| compound | symmetry | system | method | remark | result |
|---|---|---|---|---|---|
| Sn2Pd3Au2(001) surface | C2/m, No. 12 | 6.5 Å slab | PBEsol | - | density of states within about 0.2 eV of the Fermi level 0.434 states/eV per atom |
| Cu2MnMgS4 | I-42m, No. 121 | - | r2SCAN | - | density of states within about 0.2 eV of the Fermi level 0.357 states/eV per atom; spin polarisation near the Fermi level 98.18 %; largest spin moment on one atom 3.755 μB |
| InZnAu4Sr | - | (100)-oriented film, t ≈ 7 Å, outermost Au atoms replaced with Pt | PBEsol | - | density of states within about 0.2 eV of the Fermi level 0.481 states/eV per atom |
| In8Co(10-10) surface | P-62m, No. 189 | 20.2 Å slab | HSE06 | - | density of states within about 0.2 eV of the Fermi level 0.400 states/eV per atom |
| Ca6AuZn5 | Cmmm | (100) surface, 7.7 Å film | PBEsol | - | density of states within about 0.2 eV of the Fermi level 0.893 states/eV per atom |
| GaZnAg | - | (11-20)-oriented film, thickness t ≈ 9 Å | LDA | doubtful | density of states within about 0.2 eV of the Fermi level 0.319 states/eV per atom |
| Al8Ir2W(001) surface | Immm, No. 71 | 5.5 Å slab | r2SCAN+SOC | - | density of states within about 0.2 eV of the Fermi level 0.524 states/eV per atom |
| ZrMnGe | I4/mmm | (100) surface, 11.3 Å film | PBEsol | - | density of states within about 0.2 eV of the Fermi level 0.770 states/eV per atom; spin polarisation near the Fermi level -2.19 %; largest spin moment on one atom 2.982 μB |
| Ti2Nb2C3N | R-3m | - | PBEsol | - | density of states within about 0.2 eV of the Fermi level 0.331 states/eV per atom; shear modulus (Hill average) 206.6 GPa; Young's modulus (Hill average) 503.8 GPa; elastic constant C11 568.9 GPa; elastic constant C12 152.4 GPa; elastic constant C13 178.7 GPa |
| ZnRhCa(010) surface | Pnma, No. 62 | 6.6 Å slab | r2SCAN+SOC | - | density of states within about 0.2 eV of the Fermi level 0.457 states/eV per atom |
| ordered Hf0.25Zr0.5Ti0.25N(010) surface | C2/m, No. 12 | 4.7 Å slab | HSE06 | - | density of states within about 0.2 eV of the Fermi level 0.436 states/eV per atom |
| YGeS(100) surface | P4/nmm, No. 129 | 11.2 Å slab | r2SCAN | - | density of states within about 0.2 eV of the Fermi level 0.354 states/eV per atom |
| In2AgCa3(110) surface | P4/mmm, No. 123 | 7.8 Å slab | HSE06 | doubtful | density of states within about 0.2 eV of the Fermi level 0.469 states/eV per atom |
| Pd3Mg2Sb | - | (11-20)-oriented film, thickness ≈ 9 Å, indices referred to the ordered cell, Li substituted for the outermost Mg | vdW-DF2 | - | density of states within about 0.2 eV of the Fermi level 0.406 states/eV per atom |
| Zn2Ag2MgSr(11-20) surface | P-3m1, No. 164 | 6.8 Å slab | HSE06 | doubtful | density of states within about 0.2 eV of the Fermi level 0.375 states/eV per atom |
| CuAuBa2(11-20) surface | R3m, No. 160 | 11.4 Å slab | r2SCAN+D4 | - | density of states within about 0.2 eV of the Fermi level 0.640 states/eV per atom |
| ZrSeTe | P63mc, No. 186 | two-dimensional crystal, 1 monolayer | LDA | - | density of states within about 0.2 eV of the Fermi level 0.253 states/eV per atom |
| HgFeO | C2/m, No. 12 | - | MGGAC | - | density of states within about 0.2 eV of the Fermi level 0.445 states/eV per atom; spin polarisation near the Fermi level -31.98 %; largest spin moment on one atom 3.313 μB |
| Ni2Pt3Co3(100) surface | Immm, No. 71 | 9.1 Å slab | HSE06 | - | density of states within about 0.2 eV of the Fermi level 0.271 states/eV per atom; spin polarisation near the Fermi level -12.95 %; largest spin moment on one atom 2.438 μB |
| NiAu3 | P4/mmm | - | vdW-DF3-opt1 | - | density of states within about 0.2 eV of the Fermi level 0.524 states/eV per atom; mean Fermi velocity 5.556 10⁵ m/s |
| In2Zr6N(111) surface | Fm-3m, No. 225 | 20.6 Å slab | PBEsol | - | density of states within about 0.2 eV of the Fermi level 1.236 states/eV per atom |
| Sn5NiY3(10-10) surface | P-62m, No. 189 | 6.6 Å slab | r2SCAN | - | density of states within about 0.2 eV of the Fermi level 0.479 states/eV per atom |
| NiIrCr | - | (010)-oriented film, thickness ≈ 8 Å, indices referred to the ordered cell, W substituted for the outermost Cr | HISS | - | density of states within about 0.2 eV of the Fermi level 0.493 states/eV per atom |
| InNbZr2(110) surface | P4/mmm, No. 123 | 12.4 Å slab | HSE06 | - | density of states within about 0.2 eV of the Fermi level 0.848 states/eV per atom |